First-principles data

With HSE06 at r²SCAN's lattice, we obtain for oxygen-site fluorine adjacent to a vacancy on the silicon sublattice (FO–VSi) in α-quartz SiO2 in P3_221 (q = -3, point group C1) (remark: further local modes may be missing) a F–Si bond length at the defect of 1.562 Å.

With r²SCAN+rVV10, we obtain for a surface F atom (bonded to Si, and to Al of the adsorbate; level with the adsorbate-free surface's top heavy atom) beside reacted AlMe3 (split into C2H6AlF (with F from the slab, on F) and CH3 (on Si)) on (2×1)-reconstructed Si(100) surface with each dimer atom capped by one F (at a coverage of 0.85/nm²) (remark: other products may be lower) an internuclear distance of the fluorine-silicon bond of 1.68 Å and a F(surface)-Al(adsorbate) bond distance of 2.02 Å.